MACE-MPA-0 (machine-learned potential) run on Pd3SnSe5 (space group #146) finished: elastic constant C44 = 20.10 GPa, νH = 0.343, longitudinal wave speed cL in a polycrystal = 3.368 km/s, speed of sound (shear waves, polycrystal) = 1.646 km/s, θD from the mean sound velocity = 200.4 K
HSE06 run on CaNiLiGa (space group R3m), on the lattice of SrNiLiGa finished: DOS near EF (about ±0.2 eV) = 0.585 states/eV per atom
r²SCAN+rVV10+SOC run on Hf2SnS4Se2 (space group Cm) finished: ΔE_mix vs. Cm Sn3S4Se2 and Cm Hf3S4Se2 = 44.28 meV per atom
PBEsol run on fluorite-type cobalt disilicide, +2% biaxial strain parallel to (111), zero out-of-plane strain finished: phonon-limited basal-plane resistivity at 300 K = 10.68 μΩ·cm, phonon-limited resistivity along the c axis at 300 K = 10.50 μΩ·cm, e-ph coupling constant = 0.413, electron mean free path at 300 K = 9.473 nm [experimental value: unstrained CoSi2 (Fm-3m): resistivity 15 μΩ cm (single crystal, 298 K, high residual resistivity from defects); unstrained CoSi2 (fluorite, Fm-3m): resistivity 15 μΩ cm (298 K, approximate)]